Calculated properties

Within r2SCAN meta-GGA, Zr2AgGa3 (Cm) is found to have an absorption of a small sphere in water (400 to 700 nm) of 13 μm²/μm³ and an absorption of a small sphere in water (700 to 1350 nm) of 5.2 μm²/μm³.
LaAuIn5 (P4/mmm) was studied in r2SCAN meta-GGA, where its absorption of a small sphere in water (400 to 700 nm) equals 14 μm²/μm³ and its absorption of a small sphere in water (700 to 1350 nm) equals 3.7 μm²/μm³.
LaFeSn3 (I4mm) was studied in r2SCAN meta-GGA, where its absorption of a small sphere in water (400 to 700 nm) equals 13 μm²/μm³ and its absorption of a small sphere in water (700 to 1350 nm) equals 4.1 μm²/μm³.
Within r2SCAN meta-GGA, Ca5Au2Zn (I4/mcm) is found to have an absorption of a small sphere in water (400 to 700 nm) of 58 μm²/μm³ and an absorption of a small sphere in water (700 to 1350 nm) of 4.9 μm²/μm³.
Sn3TeSe8 (R-3m) was studied in r2SCAN+rVV10, where its absorption of a small sphere in water (400 to 700 nm) equals 5.8 μm²/μm³ and its absorption of a small sphere in water (700 to 1350 nm) equals 2.0 μm²/μm³.
Mg2InSn3 (P4/mmm) was studied in r2SCAN meta-GGA, where its absorption of a small sphere in water (400 to 700 nm) equals 6.5 μm²/μm³ and its absorption of a small sphere in water (700 to 1350 nm) equals 1.7 μm²/μm³.
Ba2Pd4ZnIn3 (P-4m2) was studied in r2SCAN meta-GGA, where its absorption of a small sphere in water (400 to 700 nm) equals 32 μm²/μm³ and its absorption of a small sphere in water (700 to 1350 nm) equals 5.1 μm²/μm³.
Within r2SCAN meta-GGA, Zr2AlSn (P21/m) is found to have an absorption of a small sphere in water (400 to 700 nm) of 15 μm²/μm³ and an absorption of a small sphere in water (700 to 1350 nm) of 5.8 μm²/μm³.
Within r2SCAN meta-GGA, Co4Cu (I4/m) is found to have an absorption of a small sphere in water (400 to 700 nm) of 14 μm²/μm³ and an absorption of a small sphere in water (700 to 1350 nm) of 3.6 μm²/μm³.
Cr2NiRh (P4/mmm) was studied in r2SCAN meta-GGA, where its absorption of a small sphere in water (400 to 700 nm) equals 8.4 μm²/μm³ and its absorption of a small sphere in water (700 to 1350 nm) equals 4.3 μm²/μm³.
ZrNbCo (Fddd) was studied in r2SCAN meta-GGA, where its absorption of a small sphere in water (400 to 700 nm) equals 12 μm²/μm³ and its absorption of a small sphere in water (700 to 1350 nm) equals 3.5 μm²/μm³.
Within r2SCAN meta-GGA, La3Cu2Sn4 (C2/m) is found to have an absorption of a small sphere in water (400 to 700 nm) of 15 μm²/μm³ and an absorption of a small sphere in water (700 to 1350 nm) of 5.1 μm²/μm³.
Sc2TiRh5B2 (P4/mbm) was studied in r2SCAN meta-GGA, where its absorption of a small sphere in water (400 to 700 nm) equals 10 μm²/μm³ and its absorption of a small sphere in water (700 to 1350 nm) equals 5.6 μm²/μm³.
Within r2SCAN meta-GGA, TaPd4Pt (C2/m) is found to have an absorption of a small sphere in water (400 to 700 nm) of 11 μm²/μm³ and an absorption of a small sphere in water (700 to 1350 nm) of 4.4 μm²/μm³.
Within r2SCAN meta-GGA, Pd2InGe (P21/m) is found to have an absorption of a small sphere in water (400 to 700 nm) of 18 μm²/μm³ and an absorption of a small sphere in water (700 to 1350 nm) of 5.9 μm²/μm³.
Within r2SCAN meta-GGA, Ti2WP2 (P4/mbm) is found to have an absorption of a small sphere in water (400 to 700 nm) of 17 μm²/μm³ and an absorption of a small sphere in water (700 to 1350 nm) of 4.3 μm²/μm³.
Pd5Au5In2 (C2/m) was studied in r2SCAN meta-GGA, where its absorption of a small sphere in water (400 to 700 nm) equals 23 μm²/μm³ and its absorption of a small sphere in water (700 to 1350 nm) equals 4.5 μm²/μm³.
MgZr5Zn6 (Immm) was studied in r2SCAN meta-GGA, where its absorption of a small sphere in water (400 to 700 nm) equals 14 μm²/μm³ and its absorption of a small sphere in water (700 to 1350 nm) equals 4.3 μm²/μm³.
Within r2SCAN meta-GGA, LiSn2SeS3 (R-3m) is found to have an absorption of a small sphere in water (400 to 700 nm) of 3.2 μm²/μm³ and an absorption of a small sphere in water (700 to 1350 nm) of 3.0 μm²/μm³.
MgTi3S6 (P-3m1) was studied in r2SCAN+rVV10, where its absorption of a small sphere in water (400 to 700 nm) equals 8.2 μm²/μm³ and its absorption of a small sphere in water (700 to 1350 nm) equals 5.4 μm²/μm³.
Within r2SCAN meta-GGA, YZrIn2 (P4/mmm) is found to have an absorption of a small sphere in water (400 to 700 nm) of 14 μm²/μm³ and an absorption of a small sphere in water (700 to 1350 nm) of 6.7 μm²/μm³.
Within r2SCAN meta-GGA, Ti4RhC2Se (P-6m2) is found to have an absorption of a small sphere in water (400 to 700 nm) of 13 μm²/μm³ and an absorption of a small sphere in water (700 to 1350 nm) of 5.7 μm²/μm³.
Hf4C2AsTe (P-6m2) was studied in r2SCAN meta-GGA, where its absorption of a small sphere in water (400 to 700 nm) equals 18 μm²/μm³ and its absorption of a small sphere in water (700 to 1350 nm) equals 5.4 μm²/μm³.
Sc2ZnAl5 (Pbam) was studied in r2SCAN meta-GGA, where its absorption of a small sphere in water (400 to 700 nm) equals 11 μm²/μm³ and its absorption of a small sphere in water (700 to 1350 nm) equals 5.4 μm²/μm³.
Y6Ge2Se3S (C2/m) was studied in r2SCAN meta-GGA, where its absorption of a small sphere in water (400 to 700 nm) equals 17 μm²/μm³ and its absorption of a small sphere in water (700 to 1350 nm) equals 13 μm²/μm³.
Within r2SCAN meta-GGA, Ca4InGeN2 (Amm2) is found to have an absorption of a small sphere in water (400 to 700 nm) of 22 μm²/μm³ and an absorption of a small sphere in water (700 to 1350 nm) of 4.6 μm²/μm³.
B32 LiZn was studied in r2SCAN meta-GGA, where its absorption of a small sphere in water (400 to 700 nm) equals 51 μm²/μm³ and its absorption of a small sphere in water (700 to 1350 nm) equals 1.0 μm²/μm³.
Within r2SCAN meta-GGA, FeNiGaAl (F-43m) is found to have an absorption of a small sphere in water (400 to 700 nm) of 19 μm²/μm³ and an absorption of a small sphere in water (700 to 1350 nm) of 4.4 μm²/μm³.
Ni2IrSb6 (P-31m) was studied in r2SCAN meta-GGA, where its absorption of a small sphere in water (400 to 700 nm) equals 8.0 μm²/μm³ and its absorption of a small sphere in water (700 to 1350 nm) equals 2.5 μm²/μm³.
Ca2Pd3Ga4 (Fmmm) was studied in r2SCAN meta-GGA, where its absorption of a small sphere in water (400 to 700 nm) equals 22 μm²/μm³ and its absorption of a small sphere in water (700 to 1350 nm) equals 3.7 μm²/μm³.
Zn5Ga (Amm2) was studied in r2SCAN meta-GGA, where its absorption of a small sphere in water (400 to 700 nm) equals 4.7 μm²/μm³ and its absorption of a small sphere in water (700 to 1350 nm) equals 2.3 μm²/μm³.
Within r2SCAN meta-GGA, D019 Mg3Sn is found to have an absorption of a small sphere in water (400 to 700 nm) of 7.4 μm²/μm³ and an absorption of a small sphere in water (700 to 1350 nm) of 2.6 μm²/μm³.